## CrVB7C (Pm, No. 6)
AM05 results
ΔHf: -0.25 eV/atom

## Tl3SbS3 (R3m, No. 160), +2.25% uniaxial strain along [11-20], other dimensions held
LDA results
calculated smallest valence-to-conduction band gap at the same k-point: 1.184 eV